First-principles data

Calculations on Ga4PN3 (space group No. 215) with PBE0 yield a calculated band gap of 1.30 eV.
With PET-OMat-S (machine-learned potential), we obtain for ordered Ta0.5Nb0.5C (space group No. 187) (+3% uniaxial strain along [11-20]) a volume per atom of 13.3 A^3/atom.
Calculations on Gd2Y6Rh5C12 (space group No. 12) with PBE+U yield a calculated band gap on the k-point mesh, which may exceed the true gap (0 if below 0.1 eV) of 0.00 eV.
With DFT-PBEsol, we obtain for CuPt-ordered InGaSb2 (space group R3m) a total energy with respect to the P3m1 structure of -10.54 meV atom⁻¹.
Calculations on TiSi2-type TiGe2 with DFT-PBE (remark: doubtful: it includes the strain energy of another functional's geometry) yield a ΔE_f of -0.38 eV atom⁻¹.
Calculations on VSiO4 (space group No. 109) with DFT-PBEsol yield a volume per atom of 8.7 A^3/atom.
Calculations on GaIn2As3 (space group No. 63) with vdW-DF-C09 yield a density of states within about 0.4 eV of the Fermi energy of 0.483 states/eV per atom.
With DFT-r2SCAN, we obtain for Cs2RbAsBr6 (space group No. 225) a CBM effective mass of 0.52 mₑ.